Simulation summary

Compound; Method; Remark; Result
Zr2Si in contact with Si(110), with segregated Mo; r2SCAN with HSE06 band edges; this method failed its lab check; "Schottky barrier to the conduction band 0.38 eV; Schottky barrier to the valence band 0.74 eV"
ZrN in contact with α-Ga2O3(0001); r2SCAN with HSE06 band edges; this method failed its lab check; "Schottky barrier to the conduction band 0.33 eV; Schottky barrier to the valence band 4.30 eV"
cubic CoSi(110) on an orthorhombic MoO3(100) substrate; r2SCAN+rVV10 with HSE06 band edges; this method failed a lab check: a barrier's change between two metals on one substrate; "Schottky barrier to the conduction band 0.18 eV; Schottky barrier to the valence band 3.02 eV"
single-layer TiS3 contacted by Ag(111); r2SCAN+rVV10 with HSE06 band edges; this method failed a lab check: a barrier's change between two contacts, against spectra; "Schottky barrier to the conduction band 0.175 eV; Schottky barrier to the valence band 0.94 eV"
Ir(001) on bismite-type Bi2O3(010); r2SCAN+rVV10 with HSE06 band edges; -; Schottky barrier to the conduction band 1.47 eV
amorphous Zn0.9Al0.1O1.05 on 4H-SiC; r2SCAN with hybrid band edges; "a learned potential made the glass; this method failed a lab check: barrier for electrons"; conduction band offset of Zn0.9Al0.1O1.05 with respect to 4H-SiC -1.734 eV
Fm-3m TaC(100) on F-43m ZnS(110); r2SCAN+rVV10 with HSE06 band edges; this method failed a lab check: a barrier's change between two metals on one substrate; "Schottky barrier to the conduction band 1.41 eV; Schottky barrier to the valence band 1.99 eV"
TaV2 in contact with GaP(110); r2SCAN with HSE06 band edges; this method failed its lab check; "Schottky barrier to the conduction band 1.09 eV; Schottky barrier to the valence band 1.15 eV"